RhPdGa2 (space group C2/m)
functional: r²SCAN
reflectance (450 nm): 46 %
reflectance (550 nm): 51 %
reflectance (633 nm): 52 %
reflectance (650 nm): 53 %

Sr6Au5Sb (space group Immm)
functional: r²SCAN
electrons per atom (filled shells, Au 5d): 9.9
band centre from the Fermi level (filled shells, Au 5d): -4.50 eV
electrons per atom (filled shells, Sb 5s): 1.8
band centre from the Fermi level (filled shells, Sb 5s): -9.15 eV
electrons per atom (filled shells, Sb 5p): 4.8
band centre from the Fermi level (filled shells, Sb 5p): -2.04 eV